DFT (PBEsol) predicts that Y₆AsPSb₄ (Cmmm) has a density of states within about 0.4 eV of the Fermi level of 0.141 states/eV per atom, a shear modulus (Hill average) of 42.30 GPa, a Young's modulus (Hill average) of 105.9 GPa, an energy of mixing from Y3PSb2 and Y3AsSb2 in the I4/mmm structure of 0.832 meV/atom, a Poisson's ratio (Hill average) of 0.251 and a longitudinal speed of sound in a polycrystal of 4.670 km/s.
SG4 predicts that Zn₂WTi₃ (P4/mmm) has a density of states within about 0.4 eV of the Fermi level of 0.895 states/eV per atom.
rVV10 gives a chlorine atom occupying a selenium lattice site (next to 2 Ir and 1 Ni) in NiIrSe₄ (C2/m) (substituted fraction x = 1/24) a density of states within about 0.4 eV of the Fermi level of 0.504 states/eV per atom.
r²SCAN+SOC predicts that IrMnCaO₄ (P2/m) has a density of states within about 0.4 eV of the Fermi level of 0.232 states/eV per atom, a largest spin moment on one atom of 3.742 μB and a largest orbital moment on one atom, in size of 0.010 μB.